amorphous InGaZnO₄ cooled from the melt at 3 K/ps, Ga atom (bonded to 5 O; 3.57 Å from the defect) at an O vacancy (charge 0; the missing O was bonded to 1 Ga and 3 Zn; nearest metals Ga at 1.6 Å, Zn at 1.8 Å, Zn at 1.8 Å, Zn at 3.1 Å and Ga at 3.4 Å) | HSE06 on r2SCAN geometries (remark: such values missed their lab check; a learned potential made the glass) | ⁷¹Ga C_Q -10.3 MHz